First-principles data

Calculations on the band of the symmetric C-H stretch of CH3 bonded to N (5 modes per cell) at the reacting site after the step Hf(NMe2)4 → Hf(NMe2)3* + NMe2* on bare Ir(111) (1.0 nm² cell) with PBEsol (remark: not checked against measurements; the product may have lower forms) yield an IR intensity per cell from the dynamic dipole normal to the surface of 78 km/mol.
Calculations on Zn2SnO4 (P4122) with 12.5% Ti substitution for Zn (3.1×10²¹ cm⁻³) (ordered array of neutral impurities, 6 nearest-neighbor O, pure host's r2SCAN lattice, spin-orbit coupling neglected) with HSE06 on r²SCAN geometries (remark: not checked against measurements; the valence band edge is ill-defined) yield a Ti d-band center (majority spin, in the conduction band) relative to the valence band maximum of 5.66 eV, a low-energy edge of the majority-spin titanium d level in the conduction band, referenced to the valence band top of 5.37 eV, a top of the Ti d level in the majority-spin channel of the conduction band above the valence band maximum of 5.91 eV, an occupation of the majority-spin Ti d level in the conduction band of 0.0 % and a percentage of the majority-spin Ti d level in the conduction band residing on Ti of 73 %.
Calculations on Si2H6* + Cl* ⟶ SiH3SiH2* + HCl* over the Si-terminated tetragonal-phase WSi2(112) slab precovered with 8.0 Cl atoms per nm² (periodic surface cell of 1.24 square nanometres) with RPBE//rev-vdW-DF2 (remark: the surface itself rearranges; the layer rearranges into a lower form than its reference; the layer has a lower arrangement that the search missed; the barrier may be too high, as the path starts above the reactants' lowest state; the layer rearranges into a higher form than its reference, and a lower one may exist; may include a further rebuilding of the surface) yield an activation energy relative to the separately adsorbed reactants of 2.94 eV.
Calculations on P42/nmc-phase Hf0.5Zr0.5O2 whose cation sites are 6.25% Y and whose anion sites are 3.12% Cl (zero stress, one Hf15Zr15Y2O62Cl2 special quasirandom structure (SQS)) with r²SCAN+rVV10 (remark: the tetragonal cell is distorted, and is tetragonal only on average) yield an effective coordination of O atoms of 3.2, a mean bond length around O of 2.140 Å, an effective coordination of Cl atoms of 3.7 and a mean bond length around Cl of 2.616 Å.
Calculations on a defect pair of a Si-on-B substitution and a B monovacancy (Si_B–V_B) in h-boron nitride (-2 charge state, lattice parameters fixed at experimental values) with r2SCAN yield a net atomic charge from Bader analysis for one B atom 3.6 Å from the center of the defect of 2.20 e, a net atomic charge from Bader analysis for one N atom 3.6 Å from the center of the defect of -2.20 e, a net atomic charge from Bader analysis for one B atom 3.8 Å from the center of the defect of 2.22 e, a net atomic charge from Bader analysis for one B atom 3.9 Å from the center of the defect of 2.24 e, a net atomic charge from Bader analysis for one N atom 4.6 Å from the center of the defect of -2.20 e and a net atomic charge from Bader analysis for one N atom 5.1 Å from the center of the defect of -2.20 e.
With one-shot HSE06 on r²SCAN+rVV10 orbitals and geometries, we obtain for a c-ZrO2 (111) slab in vacuum (Fm-3m, 5 cation layers) (after replacement of 2 O with 2 NH per 45 Å² on each of the two surfaces) (remark: not checked against measurements; the film left that phase as it relaxed, and what it became depends on the search; the bare film was held to its symmetry) an energy per O-to-NH exchange on the clean film by reaction with NH3 and loss of H2O (products minus reactants) of 0.784 eV.
With PBEsol ΔSCF on r²SCAN+rVV10 geometries, we obtain for a Ti atom (bonded to 4 I, and to O of the surface) of intact adsorbed TiI4 on hydroxylated m-HfO2(-111) slab with 2.3 singly coordinated and 2.3 bridge-bonded OH groups per nm² of surface (θ = 0.76 nm⁻²) (remark: not checked against measurements; a bond of the surface opens; less sure, as electrons probably drifted into a level that the hole pulls down; less sure for a transition metal in a compound) a core-level Ti 2p3/2 binding-energy shift (relative to Ti bonded to 4 I in gaseous titanium tetraiodide) of -0.98 eV.
With r2SCAN, we obtain for Ta at the coincidence interface of Rh(111) with N-terminated wurtzite AlN(000-1) (one solute atom per 0.75 nm², matched at 4:3 surface cells, rotated by 30°, AlN strained by -0.1% and -0.1%) (remark: this method missed its lab check; an idealized interface, with no sites tried inside the AlN) a Rice-Wang change in work of separation per solute atom, solute on the Rh fracture surface (negative if embrittling) of 0.28 eV and a solute-induced change in work of separation, with the solute on the Rh side after fracture of 0.06 J m⁻².
With r²SCAN molecular dynamics, we obtain for a knocked-on carbon atom in carborundum in P63mc (polytype 4H, PKA site: one of the inequivalent sites, coordination: 4 Si, cell: 192 atoms, 0 K, recoil angle: ~3° to [10-10] and 59° to a bonded neighbor's direction, impact parameter: 0.7 Å to Si at 3.5 Å along the recoil axis, recoil energy: 32.6 eV, one trajectory) a recoil atom displacement after 270.34 fs of 5.90 Å.
Calculations on a defect pair of an In-on-Cd substitution and a Te monovacancy (In_Cd–V_Te) in cadmium(II) telluride (in the q = -1 charge state) with r2SCAN (remark: such values missed their lab check, which had only other elements) yield an initial-state contribution to the Cd 3d XPS binding-energy shift from the pristine crystal, averaged over 2 atoms 2.8 Å from the defect centre of -0.53 eV, an initial-state shift in Te 3d core-electron binding energy (ΔCEBE) from its perfect-crystal value, for a single atom 3.7 Å from the defect center of -0.40 eV, an initial-state shift in Cd 3d core-electron binding energy (ΔCEBE) from its perfect-crystal value, for a single atom 3.7 Å from the defect center of 0.23 eV, an initial-state contribution to the Te 3d XPS binding-energy shift from the pristine crystal, averaged over 2 atoms 3.8 Å from the defect centre of -0.43 eV, an initial-state contribution to the Te 3d XPS binding-energy shift from the pristine crystal, averaged over 2 atoms 4.4 Å from the defect centre of -0.28 eV and an initial-state contribution to the Te 3d XPS binding-energy shift from the pristine crystal, averaged over 2 atoms 4.8 Å from the defect centre of -0.41 eV.
With PBE0-D3(BJ) on r²SCAN+rVV10 geometries, we obtain for the reaction Zn-O + H2O → Zn-OH + H-O of one molecule with one Zn-O bond in non-crystalline ZnSnO3 (one site chosen for a low-lying TS, bond length 2 Å, attacked Zn neighbors: 4 O, leaving O neighbors: 2 Zn + 1 Sn, angles to the bond: 97°, 125°) (remark: barely checked against measurements; a learned potential made the glass; other bonds change too; probably about 0.2 eV too low, to judge by coupled cluster on molecules; the search is unsure in glasses with a metal; includes the molecule's move from another atom, where it may react more easily) a reaction barrier measured from the molecule's most stable state beside the bond of 0.51 eV.
Calculations on an In atom (bonded to 5 O; to 6 O without the defect; 2.57 Å from the defect) at an O vacancy holding one H (charge +1; as H on metal; the missing O was bonded to 4 In; nearest metals In at 2.0 Å, In at 2.2 Å, In at 2.4 Å, In at 2.6 Å and In at 3.3 Å) in amorphous In-Ga mixed oxide with a molar In-to-Ga ratio of 3:1 with r2SCAN (remark: such values missed their lab check, which had only other elements; a learned potential made the glass) yield a ¹¹⁵In quadrupolar coupling constant C_Q of -163 MHz and a quadrupole asymmetry parameter η of 0.77.
With RPBE//r²SCAN+rVV10, we obtain for the etch step F2(g) → F (on a further Ge) + F (on the site's own Ge), with none of the surface's bonds parted, though Ge-Ge is stretched to 3.0 Å (the first reaction of F2 near the Ge-Ge back bond of (*Ge)2(*GeH)GeH) on H-Ge(100) surface (2×1, 1 H on each dimer atom) (lateral cell size: 1.28 nm²) (remark: not checked against measurements) an energy of reaction (infinitely separated reactants to product) of -3.96 eV.
Calculations on Ni(NO) adsorbed on Ni/Si-terminated NiSi(010) (axes b < a < c) with RPBE//rev-vdW-DF2 (remark: the same calculation in rev-vdW-DF2 missed its lab check) yield a formation energy taking Ni(s), NH3(g), H2O(g) and H2(g) as the reference states of 2.24 eV.
With r2SCAN, we obtain for aluminium nitride in F-43m (under uniaxial tension along [111], all other stress components relaxed) a deformation energy ΔE at 1% strain in tension of 1.4 meV/atom, a deformation energy ΔE at 2.5% strain in tension of 8.9 meV/atom, a deformation energy ΔE at 5% strain in tension of 35.0 meV/atom, a deformation energy ΔE at 7.5% strain in tension of 76.5 meV/atom, a deformation energy ΔE at 10% strain in tension of 130.8 meV/atom and a deformation energy ΔE at 12.5% strain in tension of 194.5 meV/atom.
With r²SCAN+rVV10, we obtain for a C atom (in C4H10AlO4; bonded to 3 H and Al) of the adsorbed product of the step O-AlMe(OiPr)* + O3 → O-AlMe(OCMe2-OOOH)* (earlier: AlMe2(OiPr) monomer binds at O-H and loses Me as CH4) on hydroxylated α-Al2O3(0001), with 15.3 bridging OH per nm² (coverage 0.73 per nm²) (remark: the product may have lower forms) a shortest C–H bond of 1.09 Å, a maximum C–H bond length of 1.10 Å, a length of the C–Al bond of 1.97 Å and a z − z(top heavy atom of the adsorbate-free surface) of 2.7 Å.
With binary-encounter-Bethe (BEB) theory on G0W0 levels//ωB97X-D3(BJ), we obtain for gaseous Mo(PhEt)2 (name: bis(ethylbenzene)molybdenum) (remark: not checked against measurements) a total cross section for ionization by electron impact at 8 eV of 2.77 Å², a total cross section for ionization by electron impact at 10 eV of 5.08 Å², a total cross section for ionization by electron impact at 12 eV of 8.03 Å², a total cross section for ionization by electron impact at 15 eV of 14.0 Å², a total cross section for ionization by electron impact at 20 eV of 24.7 Å² and a total cross section for ionization by electron impact at 30 eV of 39.4 Å².
Calculations on Hf at the coincidence interface of Cu(111) with Si-terminated 3C-SiC(111) (one solute atom per 0.72 nm², matched at 13:9 surface cells, rotated by 13.9°, SiC strained by -1.4% and -1.4%) with r2SCAN (remark: this method missed its lab check; an idealized interface, with no sites tried inside the SiC; the conductor would break within itself first) yield a Rice-Wang change in work of separation per solute atom, solute on the Cu fracture surface (negative if embrittling) of 0.69 eV and a solute-induced change in work of separation, with the solute on the Cu side after fracture of 0.15 J m⁻².
Calculations on the reaction O-H* + O-Sn(NMe2)3* → (O)2Sn(NMe2)2* + HNMe2 (later ligand exchange; following O-H* + Sn(NMe2)4 → O-Sn(NMe2)3* + HNMe2; the grafted Sn is bonded to one O of the surface) on α-cristobalite SiO2(101) with 4.9 single silanols per nm² (1.63 nm² cell) with r²SCAN+rVV10 yield a product bond length r(Sn–O) for the newly formed bond of 1.96 Å.
Calculations on an ordered monolayer of the carboxylic acid C7H6O2 (R-COOH → RCOO* + H*, R = phenyl, H* on a surface anion) on uncoated GaN(10-10) substrate (grafting density 4.06 molecules/nm², 2 per simulation cell) with rev-vdW-DF2 (remark: this kind of calculation missed its lab check; such tilts were far too large) yield an average cant angle of the tails, measured from the surface normal of 31 °.
With r2SCAN, we obtain for ZrO2 (polar orthorhombic, No. 29) doped with Ge and Sn on 6.25% and 6.25% of the cation sites respectively (zero stress, one Zr28Ge2Sn2O64 special quasirandom structure (SQS)) (remark: not checked against measurements) a cell parameter a of 5.350 Å, a lattice parameter b of 5.044 Å and a unit-cell edge c of 5.089 Å.
With HSE06, we obtain for a defect pair of an O monovacancy and an O monovacancy (V_O–V_O) in hafnium zirconate in Pc (Hf2Zr1-coordinated O site (⟨d⟩ 2.11 Å) and Hf2Zr2-coordinated O site (⟨d⟩ 2.19 Å), net magnetization 1 μB at charge +3, 0 μB at charge +2, charge +3 in a metastable form) (remark: one charge is never the lowest (negative U); the pair isn't bound at some charges; the host also self-traps holes; such energies were too low in their lab check) a photon energy of vertical emission on hole capture at charge +2, if radiative of 2.55 eV and a vertical hole photoionization energy of the defect in charge state +3 of 4.52 eV.
Calculations on a free-standing 0.71 nm thick (110) film of Al3Zr in I4/mmm (D023 structure, 5 atomic layers, both faces Al-terminated) with PBEsol + non-self-consistent spin-orbit coupling on rescaled r²SCAN geometries yield a g(E_F), electronic density of states per atom at the Fermi level of 0.568 states/(eV atom).
With HSE06, we obtain for C on N's site next to N on O's site in Si2N2O in Cmc21 (charge -1, spin 1/2, about C1 symmetry, nucleus: Si with 1 O at 1.63 Å, 2 N at 1.73 Å and 1 C at 1.79 Å, 1.79 Å from the atom with the most spin) (remark: the isotropic part lacks core polarization) a ²⁹Si principal hyperfine coupling constant (smallest in magnitude) of 31.4 MHz, a median-magnitude eigenvalue of A(²⁹Si) of 35.5 MHz and a largest-magnitude principal value of the ²⁹Si hyperfine tensor of 37.1 MHz.